Calculated properties

Crystal & Case & Theory & Remark & Result \\
\hline
the aqueous equilibrium [MoF3(OH)(H2O)2] + HF ⇌ [MoF4(H2O)2] + H2O & - & PBE0-D3(BJ)/SMD//B3LYP-D4 with no outer waters & not checked against measurements, and ωB97M-V/SMD's mean absolute error on binding constants is 8.1 log units; a structure keeps a stray imaginary mode & log10(Keq) at T = 25 °C 3.7 \\
uptake of H⁺ and Cl⁻ ions by the [TaO(OH)4(H2O)]⁻ anion in aqueous medium to form [TaOCl(OH)3(H2O)]⁻ plus H2O & - & LC-ωPBE-D3(BJ)/SMD//B3LYP-D4 with no outer waters and a literature proton hydration energy & not checked against measurements, and ωB97M-V/SMD's mean absolute error on binding constants is 8.1 log units & log10(Keq) at T = 25 °C 11.9 \\
the aqueous equilibrium [Zr(OH)4(H2O)2] + C2H4O3 ⇌ [Zr(C2H2O3)(OH)2(H2O)3] + H2O & ligand, in any protonation state: glycolate & PBE0-D3(BJ)/SMD//B3LYP-D4 with 12 explicit outer waters & not checked against measurements, and ωB97M-V/SMD's mean absolute error on binding constants is 1.8 log units & log10(Keq) at T = 25 °C 9.5 \\
aqueous ligand substitution [Ge(OH)5]⁻ + C4H6O6 → [Ge(C4H4O6)(OH)3(H2O)]⁻ + H2O & ligand, in any protonation state: L-tartrate & ωB97M-V/SMD//B3LYP-D4 with no outer waters & not checked against measurements, and ωB97M-V/SMD's mean absolute error on binding constants is 8.1 log units & log10(Keq) at T = 25 °C 9.3; standard molar Gibbs energy of reaction at 25 °C -53.4 kJ mol⁻¹ \\
the aqueous equilibrium [Zr(OH)4(H2O)2] + CH2O2 ⇌ [Zr(CHO2)(OH)3(H2O)2] + H2O & ligand, in any protonation state: formate & r2SCAN-D4/SMD//B3LYP-D4 with no outer waters & not checked against measurements, and ωB97M-V/SMD's mean absolute error on binding constants is 8.1 log units & log10(Keq) at T = 25 °C 6.5 \\
conversion of [RuOF3(OH)(H2O)] to [RuOF4(H2O)] in water with uptake of HF and release of H2O & - & PBE0-D3(BJ)/SMD//B3LYP-D4 with no outer waters & not checked against measurements, and ωB97M-V/SMD's mean absolute error on binding constants is 8.1 log units & log10(Keq) at T = 25 °C -4.5 \\
aqueous ligand substitution [WO2F3(H2O)]⁻ + HF → [WOF4(OH)]⁻ + H2O & - & ωB97M-V/SMD//B3LYP-D4 with 12 explicit outer waters plus a DLPNO-CCSD(T) correction found without them & not checked against measurements, and ωB97M-V/SMD's mean absolute error on binding constants is 1.8 log units & log10(Keq) at T = 25 °C -5.5 \\
[Ge(OH)6]²⁻(aq) + C2H5NO2(aq) ⇌ [Ge(C2H4NO2)(OH)5]²⁻(aq) + H2O & ligand, in any protonation state: glycinate & ωB97M-V/SMD//B3LYP-D4 with 12 explicit outer waters & not checked against measurements, and ωB97M-V/SMD's mean absolute error on binding constants is 1.8 log units & log10(Keq) at T = 25 °C 1.4; standard molar Gibbs energy of reaction at 25 °C -8.1 kJ mol⁻¹ \\
binding of neutral HNO2 to [Ti(OH)4(H2O)2] in water yielding [Ti(NO2)(OH)3(H2O)] and 2 H2O & ligand, in any protonation state: nitrite & ωB97M-V/SMD//B3LYP-D4 with 12 explicit outer waters & not checked against measurements, and ωB97M-V/SMD's mean absolute error on binding constants is 1.8 log units & log10(Keq) at T = 25 °C 5.4; standard molar Gibbs energy of reaction at 25 °C -31.0 kJ mol⁻¹ \\
the aqueous equilibrium [Sb(OH)4]⁻ + C4H6O6 ⇌ [Sb(C4H3O6)(OH)]⁻ + 3 H2O & ligand, in any protonation state: L-tartrate & LC-ωPBE-D3(BJ)/SMD//B3LYP-D4 with no outer waters & not checked against measurements, and ωB97M-V/SMD's mean absolute error on binding constants is 8.1 log units & log10(Keq) at T = 25 °C 17.3 \\
[TiO(OH)4]²⁻(aq) + C4H6O6(aq) ⇌ [Ti(C4H3O6)(OH)3(H2O)]²⁻(aq) + H2O & ligand, in any protonation state: L-tartrate & r2SCAN-D4/SMD//B3LYP-D4 with 12 explicit outer waters & not checked against measurements, and ωB97M-V/SMD's mean absolute error on binding constants is 1.8 log units & log10(Keq) at T = 25 °C 18.4 \\
conversion of [MoO2F(OH)(H2O)2] to [MoO2F2(H2O)2] in water with uptake of HF and release of H2O & - & LC-ωPBE-D3(BJ)/SMD//B3LYP-D4 with no outer waters & not checked against measurements, and ωB97M-V/SMD's mean absolute error on binding constants is 8.1 log units & log10(Keq) at T = 25 °C 6.0 \\
aqueous ligand substitution [MoO3F(H2O)]⁻ + HF → [MoO2F2(OH)]⁻ + H2O & - & ωB97M-V/SMD//B3LYP-D4 with no outer waters & not checked against measurements, and ωB97M-V/SMD's mean absolute error on binding constants is 8.1 log units & log10(Keq) at T = 25 °C 5.8; standard molar Gibbs energy of reaction at 25 °C -32.9 kJ mol⁻¹ \\
complexation reaction [TiO(OH)4]²⁻ + H4SiO4 = [Ti(H3SiO4)(OH)5]²⁻ in water & ligand, in any protonation state: silicate & ωB97M-V/SMD//B3LYP-D4 with no outer waters & not checked against measurements, and ωB97M-V/SMD's mean absolute error on binding constants is 8.1 log units & log10(Keq) at T = 25 °C 3.5; standard molar Gibbs energy of reaction at 25 °C -20.1 kJ mol⁻¹ \\
conversion of [Hf(OH)4(H2O)2] to [Hf(CHO2)(OH)3(H2O)2] in water with uptake of CH2O2 and release of H2O & ligand, in any protonation state: formate & ωB97M-V/SMD//B3LYP-D4 with no outer waters & not checked against measurements, and ωB97M-V/SMD's mean absolute error on binding constants is 8.1 log units & log10(Keq) at T = 25 °C 6.2; standard molar Gibbs energy of reaction at 25 °C -35.6 kJ mol⁻¹ \\
aqueous equilibrium [TiO(OH)4]²⁻ + Cl⁻ + H⁺ ⇌ [TiO2Cl(OH)]²⁻ + 2 H2O & - & ωB97M-V/C-PCM//B3LYP-D4 with no outer waters and a literature proton hydration energy & not checked against measurements, and ωB97M-V/SMD's mean absolute error on binding constants is 8.1 log units & log10(Keq) at T = 25 °C 5.4 \\
aqueous ligand substitution [BF(OH)3]⁻ + HF → [BF2(OH)2]⁻ + H2O & - & ωB97M-V/C-PCM//B3LYP-D4 with no outer waters & not checked against measurements, and ωB97M-V/SMD's mean absolute error on binding constants is 8.1 log units & log10(Keq) at T = 25 °C 9.6 \\
aqueous ligand substitution [B(OH)4]⁻ + C2H4O2 → [B(C2H3O2)(OH)3]⁻ + H2O & ligand, in any protonation state: acetate & r2SCAN-D4/SMD//B3LYP-D4 with 12 explicit outer waters & not checked against measurements, and ωB97M-V/SMD's mean absolute error on binding constants is 1.8 log units & log10(Keq) at T = 25 °C 1.0 \\
complexation reaction [MoO3F(OH)]²⁻ + HF = [MoO3F2(H2O)]²⁻ in water & - & DLPNO-CCSD(T)/CBS//B3LYP-D4 plus ωB97M-V/SMD solvation with no outer waters & not checked against measurements, and ωB97M-V/SMD's mean absolute error on binding constants is 8.1 log units & log10(Keq) at T = 25 °C 4.2 \\
conversion of [Zr(OH)2(H2O)6]²⁺ to [Zr(O2)(H2O)6]²⁺ in water with uptake of one H2O2 and loss of 2 H2O & ligand, in any protonation state: peroxide & ωB97M-V/SMD//B3LYP-D4 with no outer waters & not checked against measurements, and ωB97M-V/SMD's mean absolute error on binding constants is 8.1 log units & log10(Keq) at T = 25 °C 5.5; standard molar Gibbs energy of reaction at 25 °C -31.3 kJ mol⁻¹ \\
H⁺-consuming complexation of aqueous [Hf(OH)4(H2O)2] by CH3O3S⁻ yielding [Hf(CH3O3S)(OH)3(H2O)2] and H2O & ligand, in any protonation state: methanesulfonate & DLPNO-CCSD(T)/CBS//B3LYP-D4 plus ωB97M-V/SMD solvation with no outer waters and a literature proton hydration energy & not checked against measurements, and ωB97M-V/SMD's mean absolute error on binding constants is 8.1 log units & log10(Keq) at T = 25 °C 7.1 \\
binding of neutral C6H6O2 to [TaO(OH)3(H2O)2] in water yielding [Ta(C6H4O2)(OH)3(H2O)] and 2 H2O & ligand, in any protonation state: catecholate & PBE0-D3(BJ)/SMD//B3LYP-D4 with 12 explicit outer waters & not checked against measurements, and ωB97M-V/SMD's mean absolute error on binding constants is 1.8 log units & log10(Keq) at T = 25 °C 7.6 \\
aqueous ligand substitution [B(OH)4]⁻ + H2O2 → [B(HO2)(OH)3]⁻ + H2O & ligand, in any protonation state: peroxide & LC-ωPBE-D3(BJ)/SMD//B3LYP-D4 with no outer waters & not checked against measurements, and ωB97M-V/SMD's mean absolute error on binding constants is 8.1 log units & log10(Keq) at T = 25 °C 2.7 \\
[Hf(OH)6]²⁻(aq) + H3PO4(aq) ⇌ [Hf(HPO4)(OH)4(H2O)]²⁻(aq) + H2O & ligand, in any protonation state: phosphate & r2SCAN-D4/SMD//B3LYP-D4 with no outer waters & not checked against measurements, and ωB97M-V/SMD's mean absolute error on binding constants is 8.1 log units & log10(Keq) at T = 25 °C 23.0 \\